DFT results

threefold-coordinated Ga atom with one dangling bond and three N neighbours, near the interface between SiO2 and the polar faces of GaN, 0.7 Å into the GaN from interface 1, the Ga face, (0001), of GaN against SiO2, total charge 0, reaction: among the atoms of Ga-H + HCl, a step that breaks Ga-H and O-H and forms Ga-Cl and H-H by r²SCAN+rVV10 (remark: one path at one site in one model; a more direct path may be much lower; not checked against measurements) -> transition-state energy relative to the isolated neutral passivated site and gas-phase HCl -0.34 eV